Calculated properties

With MACE-MPA-0 (machine-learned potential), we obtain for Cu2Pt3Ag4 (Imm2, orthorhombic) an enthalpy of formation of 0.02 eV atom⁻¹. With r2SCAN+D3(BJ), we obtain for Ta2PdS6 (C2/m, monoclinic) an enthalpy of formation of -1.06 eV atom⁻¹. With PBEsol, we obtain for CsI2Br (Pnma) an enthalpy of formation of -1.15 eV atom⁻¹. With PBEsol, we obtain for SrO (P42/mnm) (remark: doubtful: two programs disagree under PBEsol) an enthalpy of formation of -2.66 eV atom⁻¹. As measured, SrO (NaCl type, Fm-3m) has a formation enthalpy of -592 kJ/mol (298 K). Calculations on ordered In0.5Al0.5Bi (I-42d, tetragonal) with LAK (remark: doubtful: it includes the strain energy of another functional's geometry) yield an enthalpy of formation of -0.02 eV atom⁻¹. Calculations on Hf5NbRh4 (P4/mmm, tetragonal) with r2SCAN yield an enthalpy of formation of -0.72 eV atom⁻¹. With PBEsol, we obtain for BaMg2N2O8 (P-3, trigonal) an enthalpy of formation of -1.43 eV atom⁻¹. With r2SCAN+SOC, we obtain for Ta4N5 (I4/m, tetragonal) (remark: doubtful: it includes the strain energy of another functional's geometry) an enthalpy of formation of -1.26 eV atom⁻¹. With MS-PBEl, we obtain for Rb3OI (P63/mmc) (remark: doubtful: it includes the strain energy of another functional's geometry) an enthalpy of formation of -1.20 eV atom⁻¹. Calculations on MnFe3Au8Zn4 (Pm-3m, cubic) with MS2 (remark: doubtful: it includes the strain energy of another functional's geometry) yield an enthalpy of formation of -0.10 eV atom⁻¹. Calculations on Sb6Se6TeS2 (Cm) with LDA (remark: doubtful: it includes the strain energy of another functional's geometry) yield an enthalpy of formation of -0.26 eV atom⁻¹. Calculations on Sc4MoAl3 (I4/mmm) with r2SCAN yield an enthalpy of formation of -0.40 eV atom⁻¹. Calculations on NpPd2Si2 (I4/mmm, tetragonal) with PET-OMat-S (machine-learned potential) (remark: not the ground state) yield an enthalpy of formation of -0.63 eV atom⁻¹. With PBEsol, we obtain for HfPtSi (Pnma, orthorhombic) an enthalpy of formation of -1.17 eV atom⁻¹. With MACE-MPA-0 (machine-learned potential), we obtain for PtPd3Au2 (P4/mmm, tetragonal) an enthalpy of formation of -0.06 eV atom⁻¹. Calculations on Ni3CdO7 (R-3, rhombohedral) with GAM yield an enthalpy of formation of -0.36 eV atom⁻¹. With PBEsol, we obtain for Ti2MoCo2IrSi3 (Pm, monoclinic) an enthalpy of formation of -0.79 eV atom⁻¹. With PBEsol, we obtain for Mg6ZnIn2 (P-62m) an enthalpy of formation of -0.10 eV atom⁻¹. Calculations on TiTa2W2Mo4 (C2/m) with r2SCAN yield an enthalpy of formation of -0.14 eV atom⁻¹. With PBEsol, we obtain for SrAuAs (I41md, tetragonal) an enthalpy of formation of -0.88 eV atom⁻¹. With HSE06, we obtain for ordered Hf0.5Zr0.5Ir2 (F-43m, cubic) an enthalpy of formation of -0.75 eV atom⁻¹. Calculations on Ga4P3Sb (Cm) with r2SCAN yield an enthalpy of formation of -0.40 eV atom⁻¹. Calculations on SnTe5 (Cmcm, orthorhombic) with PET-OMat-S (machine-learned potential) (remark: doubtful: it includes the strain energy of another functional's geometry) yield an enthalpy of formation of 0.05 eV atom⁻¹. Calculations on Rb3TaS2Se2 (Fmm2, orthorhombic) with MACE-MPA-0 (machine-learned potential) yield an enthalpy of formation of -1.21 eV atom⁻¹.